DFT-r2SCAN predicts that an O atom (bonded to 2 In and 2 Ga; 2.75 Å from the defect) at interstitial H (charge -1; as H on metal; nearest metals Ga at 1.7 Å, Zn at 1.8 Å, Ga at 2.5 Å, In at 2.9 Å and In at 3.2 Å) in a-InGaZnO₄ (cooling rate 3 K/ps) (remark: not checked against measurements; a learned potential made the glass; usually not the lowest form at this charge; without the cell's charged background, about 0.2 eV higher per unit of positive charge; with the core hole its sign may differ) has an O 1s binding energy shift in the initial-state approximation, relative to the O mean in the pristine film of -0.26 eV and an O 1s BE shift (initial state only, same atom, defective minus pristine) of -0.06 eV.